Calculated properties

Ru$_2$Al$_3$ [I4/mmm, #139], randomly placed Ru vacancies, 6.0 per 100 lattice sites, or 15% of the Ru sites; PBEsol; typical Ru–Ru nearest-neighbor distance: 3.00 Å; typical nearest-neighbor distance from Ru to Al: 2.48 Å; typical Al–Al nearest-neighbor distance: 2.69 Å